| compound | symmetry | system | method | work function φ [eV] |
|---|---|---|---|---|
| L12 NbZn3(111) slab | - | 9.1 Å slab | DFT-r2SCAN | 4.26 |
| CrB-type SrSi | Cmcm | (100) surface, 9.6 Å film | DFT-PBE | 3.23 |
| MoSi4W(110) slab | Cmme, no. 67 | 7.9 Å slab | rSCAN | 4.94 |
| FeS | P4/nmm | sheet, 1 layer | rev-vdW-DF2 | 5.04 |